Computed values

formula & symmetry & system & method & calculated electronic band gap [eV] & lab value \\
\hline
rhombohedral Hg7S2Te5 & R3m, #160 & - & EV93 & 0.00 & - \\
rhombohedral Al2PSb & R3m, #160 & under 2 GPa & revM06 & 2.29 & - \\
Cu6Si2N & Fm-3m & - & BLYP & 0.00 & - \\
CdSiP2 & I-42d & - & GW (G₀W₀@HSE06) & 2.05 & band gap = 2.2 eV \\
tetragonal MnFeGa2 & P4/mmm, #123 & - & DFT-LDA & 0.00 & - \\
monoclinic GaAl2SbP2 & Cm, #8 & - & DFT-LDA & 0.76 & - \\
trigonal Ga3Al3N2As4 & P3m1, #156 & lattice fixed to that of In3Al3N2As4 & r2SCAN meta-GGA & 0.00 & - \\
Ba2SeH2 & I4/mmm & - & r2SCAN meta-GGA & 2.48 & - \\
rhombohedral MgI2 & R-3m, #166 & - & HSE06+D3 & 4.33 & - \\
monoclinic CsRbH4N2 & Pm, #6 & (001) plane strained biaxially by +3%, remaining dimensions unchanged & DD-r²SCANH & 5.19 & - \\
K2LiI2Br & Immm & - & vdW-DF-cx & 3.97 & - \\
wurtzite BeO & P63mc & +1.5% biaxial strain in the (11-20) plane & r2SCAN meta-GGA & 8.21 & unstrained BeO (bromellite, P63mc): band gap = 10.2 eV \\
CdHgZn2TeSe3 & Cm & - & HSE06 hybrid DFT & 1.15 & - \\
MgCdSeS & Pc & - & RS-DDH & 2.95 & - \\
orthorhombic Mg2SnO4 & Imma, #74 & - & optPBE-vdW & 1.86 & - \\
PbSi4GeC4 & Cm & - & DFT (PBEsol) & 0.00 & - \\